Computed values

the interface between In(101) and orthorhombic perovskite-structured LaGaO₃(120) was studied in r2SCAN+rVV10, where its interfacial distance equals 2.06 angstrom.

Within r2SCAN+rVV10, P63/mmc Mg(10-10) on I4/m Ga2Te5(121), fit 3 (remark: this method failed a lab check: work of separation) is found to have a work of separation per unit area of 1.12 J m-2.